Vac(Te) in MgCu2GeTe4 (I-42m) (under the most favorable growth conditions for the defect) was studied in r²SCAN+rVV10 with HSE06 band edges (remark: further charges may be stable), where its formation energy with Fermi level in mid gap equals 1.93 eV.
Within r²SCAN+rVV10 with HSE06 band edges, O(P) in In3CuP2Te2 (P-4m2) (under the most favorable growth conditions for the defect) (remark: further charges may be stable) is found to have a formation energy with Fermi level in mid gap of 2.46 eV.